{"formula": "niobium nitride", "sg": "P-6m2", "case": "Mn diffusing by the vacancy mechanism, Nb sublattice, paired with V_Nb, rich limits at the elemental references or the onset of spontaneous vacancy formation, other compounds not considered", "xc": "r2SCAN meta-GGA", "remark": "this method missed its lab check; diffusion in real samples may be far faster", "activation energy of diffusion with equilibrium vacancies (Nb-rich) [eV]": 6.02, "activation energy of diffusion with equilibrium vacancies (N-rich) [eV]": 3.37}